Simulation summary

compound, symmetry, system, functional, remark, result
perovskite phase of GdScO3, -, "0% biaxially strained (110) film, P-1 structure, pseudo-cubic axes a ≤ b, single-domain fixed-strain response at 0 K", DFT (LDA), not checked against measurements, permittivity between fields of ±1 MV/cm (normal to the film) 25.9; polarization induced by 1 MV/cm (normal to the film) 2.21 μC/cm²; energy density stored at 1 MV/cm (normal to the film) 1.10 J/cm³
"TaSi2(10-12) surface reaction SiI2* → SiI* + I* (Si-terminated slab, 15.7 at./nm² of preadsorbed Si)", -, cell cross-section 1.53 nm^2, harmonic transition-state theory on r²SCAN+rVV10//rev-vdW-DF2, "the same calculation in rev-vdW-DF2 missed its lab check on clean surfaces' barriers; the surface itself rearranges; the layer rearranges into a lower form than its reference; the barrier may be too high, as the path starts above the reactants' lowest state; counts from the reactant's rearranged layer; the top may be too high, as its layer is in a higher form than the reactant's; the layer is metastable", "log10 of the forward rate constant in s⁻¹ (200 °C) 8.9; log10 of the forward rate constant in s⁻¹ (300 °C) 9.5; log10 of the forward rate constant in s⁻¹ (400 °C) 10.0; log10 of the backward rate constant in s⁻¹ (300 °C, per site at unit coverages) 6.0"
clean Ge(001)-(2×1) surface, -, "reaction SiCl4(g) → SiCl3* + Cl* (dissociative adsorption; the two halves go to neighbouring atoms of two dimers in one row) at whichever two nearby dimer atoms give the lowest path (bare Ge and bare Ge), periodic surface cell, 2.56 nm²", HSE06-D3(BJ)//r²SCAN+rVV10, r2SCAN+rVV10 missed its lab check on barriers; a lower path may exist, activation barrier (from the adsorbed state) 0.41 eV; transition-state energy (relative to the separated reactants) -0.21 eV; reverse barrier 1.54 eV; overall barrier (largest rise from any state to a later one) 0.41 eV
tetragonal MgZnSe2, #115, "B dopant on a Mg site, ordered phase of the alloy", r²SCAN+rVV10, -, Bader charge of the B atom (defect charge +1) 0.83 e; Bader charge of the B atom (defect charge -1) 0.07 e
(101)-oriented alpha-cristobalite SiO2 with 4.9 Q3 Si-OH surface sites per nm², -, "band of the antisymmetric Si-C stretch of CH3 bonded to Si (mixed with the rock of CH3 bonded to Si; one mode per cell) at the reacting site before the step O-SiMe3* + MgCp2 → O-Mg(C5H5)* + Si(C5H5)Me3 (earlier: SiMe3(NMe2) binds at O-H and loses NMe2 as HNMe2), supercell cross-section 1.6 nm²", r²SCAN+rVV10, -, mean length of the stretching bonds 1.860 Å; Cartesian force constant between the bond's two atoms (along the bond) 15.3 eV/Å²
alpha-Al2O3, R-3c, "Pt on Al's site, in its lowest form at each charge", DFT-HSE06, the supercell may bias an open shell's anisotropy; not checked against measurements, lowest principal value of the elastic dipole (positive if it expands the crystal) (charge 0) 11.2 eV; middle principal value of the elastic dipole (positive if it expands the crystal) (charge 0) 12.4 eV; highest principal value of the elastic dipole (positive if it expands the crystal) (charge 0) 19.9 eV
a-In–Ga–Zn–O with cation ratio In:Ga:Zn = 2:2:1, -, "O atom (neighbours Zn at 1.94 Å (which has 4 O), In at 2.17 Å (5 O), In at 2.23 Å (6 O), In at 2.29 Å (6 O)), undefected host, quenched structure no. 1, broadening width 1 eV, energies corrected to reproduce the experimental peak in ZnO", r²SCAN with a full core hole, such values missed their lab check; a learned potential made the glass, onset of the O K-edge absorption (where the cross-section reaches 0.25 Mb) 531.41 eV; centroid of the O K-edge absorption (over 528 to 548 eV) 538.33 eV; peak energy of the O K-edge absorption (1st of 3 peaks) 532.8 eV; peak energy of the O K-edge absorption (2nd of 3 peaks) 538.2 eV; peak energy of the O K-edge absorption (3rd of 3 peaks) 540.2 eV
second transition state in the aqueous cleavage of the Si-O bond of Si(NH2)2(OH)-OSiH3 (a cluster model of silicon oxynitride) by OH⁻ with N(CH3)4⁺, -, "3 further explicit waters, etchant at 1 mol/L, its parts already together, associative path; at this point: Si-O breaks", ωB97M-V/SMD//B3LYP-D4, -, Si-O Wiberg bond order (bond to the leaving group) 0.19; intrinsic atomic orbital charge on the central Si 1.82 e; intrinsic atomic orbital charge on the leaving O -1.08 e